DFT results

hydroxylated α-Al2O3(0001), with 15.3 bridging OH per nm², ordered monolayer of the silanetriol C8H20O3Si (O-H* + R-Si(OH)3 → O-Si(OH)2R* + H2O, R = octyl), 3.41 molecules per nm², 2 per cell
functional: rev-vdW-DF2
remark: the silanes aren't cross-linked
N$_{gauche}$ in the tails: 0 per cell
average number of bonds to the surface: 1 per molecule
mean bond length between adsorbate Si and surface O: 1.67 Å